Compound  Symmetry  Functional  Result
ordered TiGe₀.₁₂₅Si₀.₈₇₅  P1̄, no. 2  r²SCAN  NN Si–Si separation 2.39 angstrom; Ge–Si nearest-neighbor distance 2.46 angstrom; Ti–Si nearest-neighbor distance 2.54 angstrom
AgPd₄B  Immm, no. 71  r²SCAN  NN B–B separation 1.82 angstrom; Pd–B nearest-neighbor distance 2.08 angstrom; Pd–Ag nearest-neighbor distance 2.78 angstrom